CHGNet 0.3.0 (machine-learned potential) run on Ga4Mn (Im-3m), ε_[110] = -3%, uniaxial finished: strain energy per atom = 2.514 meV atom⁻¹, uniaxial stress (+ tensile, − compressive) = -1.531 GPa
PBE+D3(BJ) run on InGaSSe (R3m), +1.6% biaxial strain in the (0001) plane, other dimensions held finished: strain energy per atom = 3.910 meV atom⁻¹, avg. in-plane stress (+ = tension) = 1.602 GPa